Au₄AgCu₂Sn₅ (P3m1), zinc dopant on a gold site (site 2 of 4), sublattice concentration 1/12; hybrid DFT (HSE06); substitution energy 0.43 eV
Sr₂TaN₃ (C2/c), phosphorus dopant on a nitrogen site (site 1 of 4), sublattice concentration 1/12; DFT (r2SCAN); substitution energy 1.25 eV
GaPSe₃Te (P1), aluminum dopant on a gallium site, sublattice concentration 1/6; hybrid DFT (HSE06) (remark: doubtful: it includes the strain energy of another functional's geometry); substitution energy -0.59 eV
ordered Sr₀.₇₅Ca₀.₂₅Al₂ (P3m1), lanthanum dopant on a strontium site (next to 12 Al and 4 Sr), sublattice concentration 1/9; hybrid DFT (HSE06) (remark: doubtful: it includes the strain energy of another functional's geometry); substitution energy -0.90 eV
CsNaTlBi (R3m), selenium dopant on a bismuth site, sublattice concentration 1/8; hybrid DFT (HSE06); substitution energy -1.53 eV
Ta₄AuSiC₂ (P6̄m2), cadmium dopant on a gold site, sublattice concentration 1/4; hybrid DFT (HSE06); substitution energy 0.47 eV
Ta₃MoZn₈ (P3m1), gallium dopant on a zinc site (site 1 of 4), sublattice concentration 1/24; BEEF-vdW (remark: doubtful: it includes the strain energy of another functional's geometry); substitution energy -0.32 eV
YGe (Pnma), indium dopant on a germanium site, sublattice concentration 1/16; DFT (PBEsol); substitution energy 1.03 eV
Ca₆SnO₈ (Fm3̄m), bismuth dopant on a tin site, sublattice concentration 1/4; DFT (PBEsol); substitution energy 2.70 eV
As₂O₃ (arsenious oxide) (C2), tin dopant on an arsenic site, sublattice concentration 1/12; r2SCAN+rVV10 (remark: doubtful: it includes the strain energy of another functional's geometry); substitution energy 0.75 eV
Ta3V2C5 (C2/m), P substituting for C (next to 3 Ta and 3 V), 1 in 15; r2SCAN+SOC (remark: doubtful: it includes the strain energy of another functional's geometry); substitution energy 1.11 eV
LuAgSn (P31m), Bi substituting for Sn (next to 3 Ag and 6 Lu), 1 in 9; hybrid DFT (HSE06); substitution energy 0.42 eV